With DFT (LDA), we obtain for CdRhSr<sub>2</sub>N (space group No. 123) a volume of 21.4 A^3/atom.

With DFT-PBEsol, we obtain for WSr<sub>2</sub>O<sub>4</sub> (space group No. 139) (+3% biaxial strain in the (100) plane, other dimensions held) a density of states within about 0.2 eV of the Fermi energy of 0.356 states/eV per atom, an E<sub>strain</sub> of 23.32 meV atom⁻¹ and a mean in-plane stress (negative in compression) of 8.535 GPa.